At the r2SCAN+rVV10 level, Ba<sub>2</sub>PrInSe<sub>5</sub> (space group Cmc2<sub>1</sub>) shows a hole mass (along b) of 0.39 m_e, a hole mass (along a) of 2.2 m_e and a hole mass (along c) of 2.7 m_e.

According to r2SCAN meta-GGA, Ag2PbO2 (space group C2/c) has a hole mass (at 15° from a) of 0.50 m_e, a hole mass (at 15° from the normal to the ab plane) of 2.0 m_e and a hole mass (along b) of 5.7 m_e.

At the r2SCAN meta-GGA level, PbNiIO<sub>6</sub> (space group P312) shows a hole mass (in the ab plane) of 1.9 m_e and a hole mass (along c) of 1.4 m_e.

At the r2SCAN+rVV10 level, AgIO2F2 (space group Cmcm) shows a hole mass (along b) of 1.2 m_e, a hole mass (along c) of 10 m_e and a hole mass (along a) of 11 m_e.

At the r2SCAN meta-GGA level, NaTbSi<sub>2</sub>O<sub>6</sub> (space group P-1) shows a hole mass (along a) of 1.4 m_e and a hole mass (at 12° from b) of 25 m_e.

At the r2SCAN+rVV10 level, C<sub>11</sub>H<sub>14</sub>O<sub>5</sub> (space group P2<sub>1</sub>) shows a hole mass (along b) of 5.1 m_e and a hole mass (normal to the ab plane) of 36 m_e.

At the r2SCAN meta-GGA level, Na<sub>4</sub>SnO<sub>3</sub> (space group Cc) shows a hole mass (along b) of 1.4 m_e, a hole mass (at 4° from [101]) of 2.1 m_e and a hole mass (at 5° from [10−1]) of 8.4 m_e.

According to r2SCAN meta-GGA, AgIn(HPO4)2 (space group P21/c) has a hole mass (at 5° from c) of 38 m_e.

At the r2SCAN meta-GGA level, Sr4Th3ZrN8 (space group R-3m) shows a hole mass (in the ab plane) of 0.58 m_e and a hole mass (along c) of 1.2 m_e.

According to r2SCAN meta-GGA, monoclinic CsCrO3F (space group Cc) has a hole mass (along a) of 7.2 m_e, a hole mass (along b) of 9.0 m_e and a hole mass (normal to the ab plane) of 19 m_e.

At the r2SCAN+U level, Cu2CoF6 (space group Cc) shows a hole mass (at 8° from c) of 43 m_e.

According to r2SCAN meta-GGA, LiCu<sub>2</sub>O<sub>2</sub> (space group Pnma) has a hole mass (along b) of 1.8 m_e, a hole mass (along a) of 1.9 m_e and a hole mass (along c) of 16 m_e.

At the r2SCAN+rVV10 level, GeCPH<sub>6</sub>Cl<sub>3</sub> (space group P1) shows a hole mass (at 2° from the normal to the ac plane) of 0.59 m_e, a hole mass (at 16° from a) of 1.1 m_e and a hole mass (at 18° from the normal to the ab plane) of 2.0 m_e.

At the r2SCAN meta-GGA level, Sr<sub>2</sub>PN<sub>3</sub> (space group Cmce) shows a hole mass (along a) of 0.75 m_e, a hole mass (along b) of 1.4 m_e and a hole mass (along c) of 2.3 m_e.

At the r2SCAN+rVV10 level, C<sub>8</sub>H<sub>18</sub>I<sub>4</sub>Si<sub>2</sub> (space group P-1) shows a hole mass (at 12° from the normal to the ab plane) of 0.80 m_e, a hole mass (at 10° from a) of 1.4 m_e and a hole mass (at 12° from the normal to the ac plane) of 3.1 m_e.

According to r2SCAN meta-GGA, Li2ErTmS4 (space group P2/m) has a hole mass (normal to the bc plane) of 0.45 m_e, a hole mass (along b) of 2.1 m_e and a hole mass (along c) of 2.1 m_e.